{"compound": "KBrF₆", "space_group": "R3̄m", "method": "BEEF-vdW", "remark": "doubtful: it includes the strain energy of another functional's geometry", "heat of formation [eV per atom]": -1.6}
{"compound": "Pb5MgSeTe5", "space_group": "P3m1", "method": "TPSSh", "theoretical band-gap energy [eV]": 1.0}
{"compound": "Ca₂HfTiO₆ (calcium hafnium titanium oxide)", "space_group": "I4/m", "system": "under 1.5 GPa pressure", "method": "PBE0", "theoretical band-gap energy [eV]": 5.4}
{"compound": "GaAs5", "space_group": "Cc", "system": "at 4 GPa", "method": "optB88-vdW", "D(E) averaged from about 0.4 eV below to about 0.4 eV above EF [states/eV per atom]": 0.310}
{"compound": "Co₃Ni₅Ge₄ (cobalt nickel germanide)", "space_group": "P3m1", "method": "r2SCAN", "remark": "doubtful: a missing or small moment may come from starting with too little spin, or none", "heat of formation [eV per atom]": -0.1}
{"compound": "Hf2RuIr", "space_group": "Fm-3m", "method": "r2SCAN+rVV10", "D(E) averaged from about 0.2 eV below to about 0.2 eV above EF [states/eV per atom]": 0.831, "mean Fermi speed [10⁵ m/s]": 4.169}
{"compound": "Na2US3", "space_group": "C2/m", "method": "mBEEF", "remark": "doubtful: the cell isn't fully relaxed", "highest spin magnetic moment among all atomic sites [μB]": 2.099}
{"compound": "AgCo₃CuAl₃ intermetallic", "space_group": "P4mm", "method": "HSE06", "net magnetic moment μ [μB per atom]": 0.6}
{"compound": "HfZr intermetallic", "space_group": "P6̄m2", "system": "biaxially strained by +1% in the (0001) plane", "method": "PBEsol", "V/N [Å³/atom]": 22}
{"compound": "CaZn₇O₈ (calcium zinc oxide)", "space_group": "P3m1", "method": "rigid-ion Morse (force field)", "remark": "without LO-TO splitting", "highest-frequency Γ mode without LO–TO splitting [1/cm]": 686}
{"compound": "LaNi₉Si₂ (lanthanum nickel silicide)", "space_group": "I4₁/amd", "method": "PBE", "highest spin magnetic moment among all atomic sites [μB]": 0.000}
{"compound": "C8H8BrNSe2", "space_group": "P21", "system": "at 2 GPa", "method": "r2SCAN+D3(BJ)", "maximum distance from C to its first-shell neighbors [Å]": 1.446, "relative volume change [%]": -11.89}
{"compound": "Na₂CaHfTe₄ (sodium calcium hafnium telluride)", "space_group": "P2/m", "system": "biaxially strained by +2% in the (010) plane", "method": "HLE16", "theoretical direct band gap [eV]": 0.529}
{"compound": "BeZnTe₂ (beryllium zinc telluride)", "space_group": "P4̄m2", "method": "WC", "V/N [Å³/atom]": 25}
{"compound": "MnCu₂Ga intermetallic", "space_group": "Fm3̄m", "system": "I4/mmm before relaxation", "method": "MACE-MPA-0 (machine-learned potential)", "V/N [Å³/atom]": 13}
{"compound": "Ga₂AsBi", "space_group": "I4̄2d", "method": "optPBE-vdW", "heat of formation [eV per atom]": -0.1}
{"compound": "GaPd₆Te (gallium palladium telluride)", "space_group": "P4/mmm", "method": "HSE06", "remark": "without LO-TO splitting", "highest-frequency Γ mode without LO–TO splitting [1/cm]": 210}
{"compound": "SiGeS₄", "space_group": "I4̄", "system": "biaxially strained by -3% in the (100) plane", "method": "HSE12s", "theoretical direct band gap [eV]": 3.957}
{"compound": "D023 MnPd3", "space_group": "I4/mmm", "method": "MACE-MPA-0 (machine-learned potential)", "remark": "not the ground state", "heat of formation [eV per atom]": -0.2}
{"compound": "rock-salt NbN", "method": "MS-B86bl", "mean Fermi speed [10⁵ m/s]": 9.100}
{"compound": "C5H10N2Te2", "space_group": "C2/c", "system": "at 6 GPa", "method": "r2SCAN+D3(BJ)", "theoretical band-gap energy [eV]": 1.2}
{"compound": "UTi2", "space_group": "Fd-3m", "method": "SevenNet-l3i5 (machine-learned potential)", "lowest q = 0 optical phonon frequency ν_opt (minus sign if imaginary) [1/cm]": -76.60}
{"compound": "Sc₂N₃ (scandium nitride)", "space_group": "P3̄m1", "system": "same cell size and shape as U₂N₃", "method": "PET-OMat-S (machine-learned potential)", "lowest q = 0 optical phonon frequency ν_opt (minus sign if imaginary) [1/cm]": 106.3}
{"compound": "PtPd2Zn6", "space_group": "C2/m", "system": "-2.25% biaxial strain in the (001) plane, other dimensions held", "method": "r2SCAN+SOC", "D(E) averaged from about 0.2 eV below to about 0.2 eV above EF [states/eV per atom]": 0.242}
{"compound": "MgTeMoO6", "space_group": "P21212", "system": "+2% biaxial strain in the (001) plane", "method": "r2SCAN+rVV10", "E_strained − E_unstrained [meV atom⁻¹]": 6.712, "mean in-plane normal stress in the tension-positive convention [GPa]": 4.321}
{"compound": "TaAlN₂O", "space_group": "P4mm", "system": "under 10 GPa pressure", "method": "HSE06", "unit-cell edge length a [Å]": 3.790, "cell length c [Å]": 4.423, "density [g/cm3]": 6.585, "mean nearest-neighbor separation [Å]": 1.870, "average nearest-neighbor distance at the 4-coordinate Al site [Å]": 1.937}
{"compound": "Sr₂FeCrSe₆ (strontium iron chromium selenide)", "space_group": "Fm3̄m", "system": "under 4 GPa pressure", "method": "PBEsol", "unit-cell edge length a [Å]": 9.524, "density [g/cm3]": 5.820, "mean nearest-neighbor separation [Å]": 2.569, "shortest Cr nearest-neighbour distance [Å]": 2.397, "maximum distance from Cr to its first-shell neighbors [Å]": 2.397, "relative volume change [%]": -5.622}
{"compound": "Co₄Mn₂GeSb", "space_group": "P4/mmm", "method": "PBEsol", "net magnetic moment μ [μB per atom]": 1.4}
{"compound": "RhSeBr", "space_group": "P3m1", "method": "BEEF-vdW", "lowest q = 0 optical phonon frequency ν_opt (minus sign if imaginary) [1/cm]": 117.4}
{"compound": "Sc₂Ni₂Zn intermetallic", "space_group": "Immm", "system": "-2.25% biaxial strain parallel to (010), zero out-of-plane strain", "method": "r2SCAN", "mean nearest-neighbor separation [Å]": 2.454, "shortest Zn nearest-neighbour distance [Å]": 2.441, "maximum distance from Zn to its first-shell neighbors [Å]": 2.441}
{"compound": "CdBa₂SeO₆", "space_group": "Fm3̄m", "system": "same cell size and shape as Ba₂MgSeO₆", "method": "r2SCAN", "mean nearest-neighbor separation [Å]": 2.037, "average nearest-neighbor distance at the 6-coordinate Cd site [Å]": 2.191}
{"compound": "CdScPS", "space_group": "R3m", "system": "on the lattice of CdInPS", "method": "PET-OMAD-S (machine-learned potential)", "G_VRH [GPa]": 10.82, "Young's modulus E in the Hill approximation [GPa]": 30.72, "single-crystal elastic constant C11 [GPa]": 78.71, "single-crystal elastic constant C12 [GPa]": 54.36, "single-crystal elastic constant C13 [GPa]": 52.92, "single-crystal elastic constant C33 [GPa]": 95.33}